[r²SCAN] Ga3ZnRh4Y2 [P-4m2, tetragonal]: L* (CIELAB colour) = 79, a* coordinate in CIELAB color space = 1, b* coordinate in CIELAB colour space = -2, chroma in the CIE L*a*b* colour space = 2
[r2SCAN+rVV10] SnTa3Te6 [P63/mcm]: L* (CIELAB colour) = 69, a* coordinate in CIELAB color space = -3, b* coordinate in CIELAB colour space = 0.00, chroma in the CIE L*a*b* colour space = 3
[r²SCAN] AlLaCa2O [P4/mmm, tetragonal]: L* (CIELAB colour) = 74, a* coordinate in CIELAB color space = -2, b* coordinate in CIELAB colour space = 1, chroma in the CIE L*a*b* colour space = 3
[r²SCAN] Mn2Pt5Cu [I4/mmm]: L* (CIELAB colour) = 81, a* coordinate in CIELAB color space = 2, b* coordinate in CIELAB colour space = -1, chroma in the CIE L*a*b* colour space = 2
[r²SCAN] AlIrTh [P-62m, hexagonal]: L* (CIELAB colour) = 76, a* coordinate in CIELAB color space = 2, b* coordinate in CIELAB colour space = 2, chroma in the CIE L*a*b* colour space = 3
[r²SCAN] Al5Ta [P6322, hexagonal]: L* (CIELAB colour) = 80, a* coordinate in CIELAB color space = -1, b* coordinate in CIELAB colour space = -2, chroma in the CIE L*a*b* colour space = 2
[r²SCAN] LaOTeS2 [P4/nmm, tetragonal]: L* (CIELAB colour) = 79, a* coordinate in CIELAB color space = 3, b* coordinate in CIELAB colour space = 8, chroma in the CIE L*a*b* colour space = 8
[r²SCAN] RhCo4Fe3 [P4/mmm, tetragonal]: L* (CIELAB colour) = 80, a* coordinate in CIELAB color space = 2, b* coordinate in CIELAB colour space = 2, chroma in the CIE L*a*b* colour space = 3
[r²SCAN] AuPd4Mg [Cmmm, orthorhombic]: L* (CIELAB colour) = 82, a* coordinate in CIELAB color space = 0.00, b* coordinate in CIELAB colour space = 5, chroma in the CIE L*a*b* colour space = 5
[r²SCAN] Sn2AgMgLa [I-4m2, tetragonal]: L* (CIELAB colour) = 77, a* coordinate in CIELAB color space = -1, b* coordinate in CIELAB colour space = 1, chroma in the CIE L*a*b* colour space = 1
[r²SCAN] AlIn2Y2 [P4/mbm, tetragonal]: L* (CIELAB colour) = 78, a* coordinate in CIELAB color space = -1, b* coordinate in CIELAB colour space = 2, chroma in the CIE L*a*b* colour space = 2
[r²SCAN] Ga2Ti5C3 [R-3m, rhombohedral]: L* (CIELAB colour) = 76, a* coordinate in CIELAB color space = 3, b* coordinate in CIELAB colour space = 2, chroma in the CIE L*a*b* colour space = 3
[r²SCAN] CuIr3Ce2 [R-3m, rhombohedral]: L* (CIELAB colour) = 82, a* coordinate in CIELAB color space = -2, b* coordinate in CIELAB colour space = 0.00, chroma in the CIE L*a*b* colour space = 2
[r²SCAN] InSc4S2 [Cmcm, orthorhombic]: L* (CIELAB colour) = 75, a* coordinate in CIELAB color space = 0.00, b* coordinate in CIELAB colour space = 9, chroma in the CIE L*a*b* colour space = 9
[r²SCAN] YCa3S4 [Cmmm, orthorhombic]: L* (CIELAB colour) = 29, a* coordinate in CIELAB color space = -4, b* coordinate in CIELAB colour space = -15, chroma in the CIE L*a*b* colour space = 16
[r²SCAN] CaMg2AgAu4 [R-3m]: L* (CIELAB colour) = 89, a* coordinate in CIELAB color space = -1, b* coordinate in CIELAB colour space = 7, chroma in the CIE L*a*b* colour space = 7
[r²SCAN] PtTmGe2 [Immm, orthorhombic]: L* (CIELAB colour) = 75, a* coordinate in CIELAB color space = 0.00, b* coordinate in CIELAB colour space = 0.00, chroma in the CIE L*a*b* colour space = 0.00
[r²SCAN] Ga4AuPdY2 [Amm2, orthorhombic]: L* (CIELAB colour) = 78, a* coordinate in CIELAB color space = 0.00, b* coordinate in CIELAB colour space = 2, chroma in the CIE L*a*b* colour space = 2
[r²SCAN] V4Mo5Cr [P4/mmm]: L* (CIELAB colour) = 82, a* coordinate in CIELAB color space = 0.00, b* coordinate in CIELAB colour space = 2, chroma in the CIE L*a*b* colour space = 2
[r²SCAN] Zn4Cu4Ni [I4/mmm, tetragonal]: L* (CIELAB colour) = 85, a* coordinate in CIELAB color space = 2, b* coordinate in CIELAB colour space = 13, chroma in the CIE L*a*b* colour space = 14
[r²SCAN] AlGa2AgY [I-4m2, tetragonal]: L* (CIELAB colour) = 78, a* coordinate in CIELAB color space = 0.00, b* coordinate in CIELAB colour space = 0.00, chroma in the CIE L*a*b* colour space = 0.00
[r²SCAN] PbGa5Ba5 [P-6m2, hexagonal]: L* (CIELAB colour) = 76, a* coordinate in CIELAB color space = 2, b* coordinate in CIELAB colour space = 1, chroma in the CIE L*a*b* colour space = 3
[r²SCAN] YRuPtSi2 [I-4m2]: L* (CIELAB colour) = 77, a* coordinate in CIELAB color space = -3, b* coordinate in CIELAB colour space = 14, chroma in the CIE L*a*b* colour space = 14
[r²SCAN] Zn4HfMg [P6/mmm, hexagonal]: L* (CIELAB colour) = 78, a* coordinate in CIELAB color space = -2, b* coordinate in CIELAB colour space = 6, chroma in the CIE L*a*b* colour space = 6